{"compound": "C6Nb2TaV3", "space_group": "#2", "system": "Zr-for-Nb substitution, substituted fraction x = 1/4", "method": "r2SCAN", "lattice parameter a [Å]": 3.080, "length of lattice vector b [Å]": 5.284, "lattice parameter c [Å]": 8.116, "mean dopant-site bond length (CN = 6) [Å]": 2.253, "change in average atomic volume [%]": 1.185}
{"compound": "Pb5SnTe6", "space_group": "#10", "method": "r2SCAN", "lattice parameter a [Å]": 7.973, "length of lattice vector b [Å]": 4.601, "lattice parameter c [Å]": 11.27}
{"compound": "Ag2Au2Sr", "space_group": "#139", "method": "r2SCAN", "lattice parameter a [Å]": 4.188, "lattice parameter c [Å]": 12.92}
{"compound": "In2SbSe", "space_group": "#123", "method": "r2SCAN", "lattice parameter a [Å]": 4.230, "lattice parameter c [Å]": 5.928}
{"compound": "NaAuPbTe2", "space_group": "P-1", "method": "r2SCAN", "lattice parameter a [Å]": 4.982, "length of lattice vector b [Å]": 7.944, "lattice parameter c [Å]": 8.340}
{"compound": "orthorhombic perovskite AlO3Sc", "system": "Lu-for-Sc substitution, substituted fraction x = 1/8", "method": "r2SCAN", "lattice parameter a [Å]": 5.240, "length of lattice vector b [Å]": 7.223, "lattice parameter c [Å]": 4.951, "mean dopant-site bond length (CN = 8) [Å]": 2.322, "change in average atomic volume [%]": 0.925}
{"compound": "Cr6HfP4", "space_group": "#187", "system": "Sb-for-P substitution (6-fold site), substituted fraction x = 1/12", "method": "r2SCAN", "remark": "doubtful", "lattice parameter a [Å]": 7.128, "lattice parameter c [Å]": 3.421, "mean dopant-site bond length (CN = 6) [Å]": 2.607, "change in average atomic volume [%]": 11.64}
{"compound": "CuF6K2Na", "space_group": "#225", "system": "Au-for-Cu substitution, substituted fraction x = 1/4", "method": "PBEsol", "lattice parameter a [Å]": 8.314, "mean dopant-site bond length (CN = 6) [Å]": 2.069, "change in average atomic volume [%]": 3.070}